DFT results

compound, symmetry, system, method, remark, result
molybdic oxide, -, "nanosheet, biaxially strained in plane by +2%", PBEsol, -, average nearest-neighbour interatomic distance 1.766 angstrom; out-of-plane distance between the outermost atoms 6.143 angstrom; shortest Mo nearest-neighbour distance 1.674 angstrom
Ti₃Co₃Ge₂Si, P6̄, -, LDA, -, DOS within ~0.2 eV of E_F 0.781 states/eV per atom
RbPbI₂Br, P4/mmm, external pressure of 1 GPa, LDA, -, directionally averaged hole effective mass (harmonic mean) 0.122 m0
V₅SnN₆, C2/m, -, PET-OMat-S (machine-learned potential), -, volume 10 Å3/atom
Sn₂ScTaO₆, P4/mmm, -, SevenNet-l3i5 (machine-learned potential), -, volume 14 Å3/atom
stannite CZTSe, -, biaxially strained by -1.2% in the (001) plane, r²SCAN, -, relative change in the (001) interplanar spacing 1.480 %
GeZnO₂, P3m1, keeping the CdZnO₂ lattice, HSE06, -, theoretical minimum vertical band gap 2.240 eV
MnZnOS, P3m1, -0.75% uniaxial strain parallel to [0001], SevenNet-l3i5 (machine-learned potential), without LO-TO splitting, maximum zone-center phonon frequency (no LO-TO splitting) 404 cm⁻¹